First-principles data

formula	space group	functional	mean distance between the palladium site and the 10 closest atoms [Å]
Ge1 Pd4 Si1	C2/m, #12	GGA-PBEsol	2.708
Ge1 Ni2 Pd2 Si3	Pm, #6	GGA-PBEsol	2.630
Ge3 Pd8 Si5	Cm, #8	GGA-PBEsol	2.677